{"compound": "KNbO₂S", "space_group": "P4mm", "method": "rSCAN", "remark": "doubtful", "average electron effective mass [m₀]": 0.54}
{"compound": "Ca₄HfN₄ (calcium hafnium nitride)", "space_group": "P-1", "system": "ε_biax = +2% in the (100) plane, all other strains zero", "method": "r²SCAN", "average electron effective mass [m₀]": 0.41}
{"compound": "InGaScAlO₆", "space_group": "Cm", "method": "GGA-PBE", "average electron effective mass [m₀]": 0.33}
{"compound": "HgInGaTe₄ (mercury indium gallium telluride)", "space_group": "I-4", "system": "(001) in-plane biaxial strain of +0.75%", "method": "GGA-PBE", "average electron effective mass [m₀]": 0.08}
{"compound": "Al8P3As5", "space_group": "P2", "method": "GGA-PBEsol", "average electron effective mass [m₀]": 0.30}
{"compound": "SnGeSe2", "space_group": "Pmc21", "system": "-2% uniaxial strain along [100]", "method": "GGA-PBE", "average electron effective mass [m₀]": 0.26}
{"compound": "GeSi₃", "space_group": "P2/m", "system": "constrained to the SnSi₃ lattice", "method": "GGA-PBEsol", "average electron effective mass [m₀]": 0.12}
{"compound": "Tl₃AsS₃", "space_group": "R3m", "system": "(11-20) in-plane biaxial strain of +2%", "method": "DFT-LDA", "average electron effective mass [m₀]": 0.33}
{"compound": "Al₄SiO₈", "space_group": "C2/m", "system": "pressure: 1.5 GPa", "method": "mBJ", "average electron effective mass [m₀]": 0.46}
{"compound": "anatase hafnium dioxide", "method": "optB88-vdW", "average electron effective mass [m₀]": 0.61}
{"compound": "RbNiCl3", "space_group": "P63/mmc", "system": "-2.25% biaxial strain in the (0001) plane", "method": "r²SCAN", "remark": "doubtful", "average electron effective mass [m₀]": 4.63}
{"compound": "Al2SeS", "space_group": "P-6m2", "method": "PBE+D3(BJ)", "remark": "doubtful: the result may have an error that comes from the set-up or the analysis", "average electron effective mass [m₀]": 0.81}
{"compound": "ScAl₃N₄ (scandium aluminum nitride)", "space_group": "P3m1", "system": "pressure: 8 GPa", "method": "DFT-LDA", "average electron effective mass [m₀]": 0.88}
{"compound": "monoclinic zirconium oxide", "space_group": "P2₁/c", "method": "GGA-PBE", "average electron effective mass [m₀]": 1.43}
{"compound": "H4ScNF4", "space_group": "I4/mcm", "system": "at 2 GPa", "method": "GLLB-SC", "average electron effective mass [m₀]": 0.64}
{"compound": "MnZrO3", "space_group": "R3c", "method": "r²SCAN", "remark": "not the ground state", "average electron effective mass [m₀]": 2.17}
{"compound": "In₂Ga₃Sc₃N₈ (indium gallium scandium nitride)", "space_group": "Pm", "method": "DFT-LDA", "average electron effective mass [m₀]": 0.21}
{"compound": "K₂MgSnO₄ (potassium magnesium tin oxide)", "space_group": "F-43m", "method": "mBJ", "average electron effective mass [m₀]": 0.57}
{"compound": "Cd₄SiS₆", "space_group": "Cc", "method": "GGA-PBE", "average electron effective mass [m₀]": 0.19}
{"compound": "YSc₂InN₄ (yttrium scandium indium nitride)", "space_group": "I4/mmm", "method": "mBJ", "average electron effective mass [m₀]": 0.47}
{"compound": "TiSn₂SiO₈", "space_group": "P3m1", "system": "pressure: 2 GPa", "method": "GGA-PBEsol", "average electron effective mass [m₀]": 0.76}
{"compound": "Rb₂Te (rubidium telluride)", "space_group": "P6₃/mmc", "system": "pressure: 1.5 GPa", "method": "SCAN", "average electron effective mass [m₀]": 0.27}
{"compound": "PbSrTi₂O₆ (lead strontium titanium oxide)", "space_group": "Amm2", "method": "GGA-PBEsol", "average electron effective mass [m₀]": 0.70}
{"compound": "Hf₈O₁₃ (hafnium oxide)", "space_group": "R-3", "system": "ε_biax = +1.6% in the (10-10) plane, all other strains zero", "method": "GGA-PBE", "average electron effective mass [m₀]": 0.48}